First-principles data

formula  symmetry  theory  remark  energy relative to hcp [meV atom⁻¹]
Kr  Im-3m  MS1  doubtful: it includes the strain energy of another functional's geometry  2.96